First-principles data

We ran r2SCAN+SOC on titanium substituting for molybdenum (Ti_Mo) in As2MoTa (P-3m1) (1 in 9) (remark: doubtful: it includes the strain energy of another functional's geometry) and found that its substitution energy is -1.88 eV. We ran DFT-HSE06 on antimony substituting for selenium (Sb_Se) in Bi3S3Se (P21/m) (1 in 4) (remark: doubtful) and found that its substitution energy is 0.44 eV. We ran r2SCAN+rVV10 on lead substituting for aluminum (Pb_Al) (next to 4 Pt) in Al3CuPt2 (P-4m2) (1 in 12) (remark: doubtful: it includes the strain energy of another functional's geometry) and found that its substitution energy is 1.97 eV. When C substituting for N (site 2 of 6) in HfZrTi4N6 (P3m1) (1 in 24) is calculated with DFT-HSE06, the substitution energy is 1.26 eV. When nickel substituting for iron (Ni_Fe) in FeIr5 (P4/mmm) (1 in 8) is calculated with DFT-PBEsol, the substitution energy is 0.06 eV. We ran DFT-PBEsol on magnesium substituting for aluminum (Mg_Al) in L12 titanium trialuminide (Pm-3m) (1 in 24) and found that its substitution energy is 0.53 eV. When iridium substituting for rhodium (Ir_Rh) (5-fold site) in HfRh6Si4 (P-6m2) (1 in 18) is calculated with DFT (LDA) (remark: doubtful: it includes the strain energy of another functional's geometry), the substitution energy is 0.24 eV. When zirconium substituting for magnesium (Zr_Mg) (site 1 of 2) in dimagnesium silicate (Mg2SiO4) (P-3m1) (1 in 8) is calculated with DFT-PBEsol, the substitution energy is 2.30 eV. We ran SevenNet-l3i5 (machine-learned potential) on molybdenum substituting for cadmium (Mo_Cd) in cubic cadmium(II) telluride (1 in 16) and found that its substitution energy is 3.38 eV. We ran PET-OMat-S (machine-learned potential) on arsenic substituting for sulfur (As_S) (next to 2 Pb and 4 Sn) in PbS2Sn (Pmmm) (1 in 12) and found that its substitution energy is 1.12 eV. When tantalum substituting for lanthanum (Ta_La) in tetragonal lanthanum orthovanadate (1 in 6) is calculated with TM (remark: doubtful: it includes the strain energy of another functional's geometry), the substitution energy is 5.47 eV. When lead substituting for indium (Pb_In) (site 2 of 2) in In3Sc12Zn (P4/mmm) (1 in 6) is calculated with DFT-r2SCAN, the substitution energy is 0.02 eV. We ran PET-OMat-S (machine-learned potential) on antimony substituting for arsenic (Sb_As) (4-fold site) in As3Ca2Cu4Ge (C222) (1 in 9) and found that its substitution energy is 0.38 eV. We ran MACE-MPA-0 (machine-learned potential) on gold substituting for magnesium (Au_Mg) (4-fold site) in ordered inverse spinel dimagnesium titanate (1 in 8) and found that its substitution energy is 6.77 eV. We ran DFT-PBEsol on barium substituting for strontium (Ba_Sr) in AgMgSr2 (Fm-3m) (1 in 16) and found that its substitution energy is 0.03 eV. We ran SG4 on lead substituting for silver (Pb_Ag) (site 1 of 2) in Ag2AlS4Tl (I-4) (1 in 8) and found that its substitution energy is 0.45 eV.